* the reaction N2H4* + O* → NH2NH* + OH* on Ru(10-11): RPBE//rev-vdW-DF2 (remark: the barrier may be too low, as DFT didn't follow the whole path) activation energy relative to the separately adsorbed reactants 0.67 eV